Simulation summary

r²SCAN run on chalcopyrite MgSnP2, ε_[110] = +3.6%, uniaxial finished: volume per atom = 25.3 Å³/atom
PBEsol run on ZrMoSi2 in No. 26 finished: ΔHf = -0.57 eV atom⁻¹